Simulation summary

r2SCAN+rVV10 run on I1 Mn1 S1 (#59) finished: mass density = 4.51 g/cm^3, energy above the convex hull of competing phases = 60 meV atom⁻¹, cohesive energy per atom = 3.41 eV/atom, density of states at the Fermi level = 0.61 per eV per atom
DFT-r2SCAN run on Sr2TaO3N (Immm) finished: mass density = 6.76 g/cm^3, energy above the convex hull of competing phases = 46 meV atom⁻¹, cohesive energy per atom = 6.30 eV/atom
DFT-PBEsol run on Ac4 Ge1 Te3 (#65) finished: mass density = 7.94 g/cm^3, energy above the convex hull of competing phases = 4 meV atom⁻¹, density of states at the Fermi level = 0.40 per eV per atom
r2SCAN+rVV10 run on Au2 Ge1 Hg1 S1 Te3 (#8) finished: mass density = 7.93 g/cm^3, energy above the convex hull of competing phases = 112 meV atom⁻¹, cohesive energy per atom = 2.92 eV/atom
r2SCAN+D4 run on Bi2GeTe4 (R-3m) finished: mass density = 7.24 g/cm^3, energy above the convex hull of competing phases = 27 meV atom⁻¹ [experiment: density = 7.512 g/cm³ (trigonal, calculated from X-ray cell)]
DFT-r2SCAN run on C1 Mo1 V1 (#156) finished: mass density = 7.57 g/cm^3, energy above the convex hull of competing phases = 72 meV atom⁻¹, cohesive energy per atom = 6.33 eV/atom, density of states at the Fermi level = 0.47 per eV per atom
DFT-r2SCAN run on Nb2B (I4/mcm) finished: mass density = 7.92 g/cm^3, energy above the convex hull of competing phases = 91 meV atom⁻¹, cohesive energy per atom = 6.83 eV/atom, density of states at the Fermi level = 0.55 per eV per atom
DFT-r2SCAN run on Mn2RuGe (I-4m2) finished: mass density = 8.64 g/cm^3, energy above the convex hull of competing phases = -35 meV atom⁻¹, cohesive energy per atom = 4.45 eV/atom, density of states at the Fermi level = 0.39 per eV per atom
DFT-HSE06 run on Cu3SnS4 (I-42m) finished: mass density = 4.66 g/cm^3 [experiment: density = 4.56 g/cm³ (kuramite)]
r2SCAN+rVV10 run on Sc2Rh3Au3 (P4mm) finished: mass density = 12.85 g/cm^3, energy above the convex hull of competing phases = 9 meV atom⁻¹, cohesive energy per atom = 5.36 eV/atom, density of states at the Fermi level = 0.73 per eV per atom
DFT-r2SCAN run on Ni1 Ta1 V1 (#38) finished: mass density = 11.71 g/cm^3, energy above the convex hull of competing phases = 12 meV atom⁻¹, cohesive energy per atom = 5.98 eV/atom, density of states at the Fermi level = 0.86 per eV per atom
DFT-r2SCAN run on kesterite Ag2ZnGeS4 (I-4) finished: mass density = 4.66 g/cm^3, energy above the convex hull of competing phases = -19 meV atom⁻¹, cohesive energy per atom = 3.33 eV/atom [experiment: Ag2ZnGeS4 (tetragonal): density = 4.6799 g/cm³ (calculated from X-ray cell)]
DFT-r2SCAN run on Y3VCo8 (R-3m) finished: mass density = 7.32 g/cm^3, energy above the convex hull of competing phases = 110 meV atom⁻¹, cohesive energy per atom = 4.60 eV/atom, density of states at the Fermi level = 0.97 per eV per atom
DFT-r2SCAN run on P1 S4 Sr1 Tl1 (#62) finished: mass density = 4.09 g/cm^3, energy above the convex hull of competing phases = -15 meV atom⁻¹, cohesive energy per atom = 3.81 eV/atom
DFT-r2SCAN run on Ba7 Bi16 O48 Sr1 (#162) finished: mass density = 6.86 g/cm^3, energy above the convex hull of competing phases = 5 meV atom⁻¹, cohesive energy per atom = 4.09 eV/atom
DFT-r2SCAN run on Ba3 O8 Ti3 (#63) finished: mass density = 5.64 g/cm^3, energy above the convex hull of competing phases = 15 meV atom⁻¹, cohesive energy per atom = 6.31 eV/atom, density of states at the Fermi level = 0.23 per eV per atom